* bare TiO2 anatase (101) surface, surface Ti atom (bonded to 5 O, and to Cl of the adsorbate; 0.8 Å below the adsorbate-free surface's top heavy atom; one of 2 alike) beside intact adsorbed SiHCl3, surface coverage 0.86 nm⁻²: HSE06 ΔSCF on r2SCAN+rVV10 geometries (remark: its lab check passed, but had no case like this; its calibration, in a metal, may not carry over; at best metastable, as a reacted form is lower; less sure for a transition metal in a compound) Ti 2p3/2 BE (vs. E_vac of the adsorbate-free surface, one-point calibration to experiment) 463.53 eV
* bare, unpassivated (001) surface of the C54 polymorph of TiSi2, surface Ti atom (bonded to 8 Si, and to N of the adsorbate; 0.1 Å above the adsorbate-free surface's top heavy atom; one of 2 alike) beside intact adsorbed HfCp(NMe2)3, surface coverage 0.64 nm⁻²: PBEsol ΔSCF on r2SCAN+rVV10 geometries (remark: its lab check passed, but had no case like this; the thin slab distorts; the surface is metastable, as it has a lower form; partly dissociated, with a bond stretched by over 18%; its calibration, in a metal, may not carry over; at best metastable, as a reacted form is lower) Ti 2p3/2 core-level binding energy relative to EF (calibrated against one experimental peak) 454.04 eV